First-principles data

Calculations on the MgGeAs$_{2}$(100) (I$\bar{4}$2d)/MgGeP$_{2}$(100) (I$\bar{4}$2d) heterojunction, lattice match 3 with r2SCAN+rVV10 (remark: not checked against measurements) yield a valence offset (film less substrate) of 0.43 eV and a conduction offset (film less substrate) of -0.04 eV.

Calculations on the AlGaAs$_{2}$(112) (P$\bar{4}$m2) [zincblende (110)]/CuGaSe$_{2}$(110) (I$\bar{4}$2d) heterojunction, lattice match 2 with r2SCAN+rVV10 (remark: not checked against measurements) yield a valence offset (film less substrate) of -0.23 eV and a conduction offset (film less substrate) of 0.57 eV.

With r2SCAN+rVV10 with HSE06 band edges, we obtain for the CaTa$_{4}$O$_{11}$(10$\bar{1}$2) (P6$_{3}$22)/ZnGeN$_{2}$(100) (Pna2$_{1}$) heterojunction a valence offset (film less substrate) of -1.36 eV and a conduction offset (film less substrate) of 0.33 eV.

Calculations on the K$_{2}$MgH$_{4}$(001) (I4/mmm)/CsH(100) (Fm$\bar{3}$m) heterojunction with r2SCAN+rVV10 with HSE06 band edges yield a valence offset (film less substrate) of -0.28 eV and a conduction offset (film less substrate) of 1.10 eV.

Calculations on the RuP$_{2}$(101) (Pnnm)/ZnTe(100) (F$\bar{4}$3m) heterojunction with r2SCAN+rVV10 with HSE06 band edges yield a valence offset (film less substrate) of -0.12 eV and a conduction offset (film less substrate) of -1.11 eV.

Calculations on I-42d CuGaSe2(110) on F-43m CuBr(110) with HSE06 (remark: this method missed its lab check) yield a valence offset (film less substrate) of 0.15 eV and a conduction offset (film less substrate) of -0.66 eV.

Calculations on the CaS(100) (Fm$\bar{3}$m)/AlP(110) (F$\bar{4}$3m) heterojunction with r2SCAN+rVV10 with HSE06 band edges yield a valence offset (film less substrate) of -0.41 eV and a conduction offset (film less substrate) of 0.72 eV.

With r2SCAN+rVV10 with HSE06 band edges, we obtain for the BN(0001) (P6$_{3}$/mmc)/ZnS(110) (F$\bar{4}$3m) heterojunction a valence offset (film less substrate) of -0.06 eV and a conduction offset (film less substrate) of 2.06 eV.

Calculations on I-42d CuGaSe2(110) on I-42d MgGeP2(110) with HSE06 (remark: not checked against measurements) yield a valence offset (film less substrate) of 0.43 eV and a conduction offset (film less substrate) of -0.28 eV.

With r2SCAN+rVV10 with HSE06 band edges, we obtain for F-43m ZnTe(100) on Fm-3m RbH(100) a valence offset (film less substrate) of 1.60 eV and a conduction offset (film less substrate) of -0.26 eV.

Calculations on the SrSnO$_{3}$(010) (Pnma)/BaTiO$_{3}$(100) (P4mm) heterojunction with r2SCAN+rVV10 with HSE06 band edges yield a valence offset (film less substrate) of -0.49 eV and a conduction offset (film less substrate) of -0.20 eV.

With HSE06, we obtain for the BeTe(100) (F$\bar{4}$3m)/ZnGeAs$_{2}$(100) (I$\bar{4}$2d) heterojunction, lattice match 2 (remark: not checked against measurements) a valence offset (film less substrate) of 0.07 eV and a conduction offset (film less substrate) of 1.40 eV.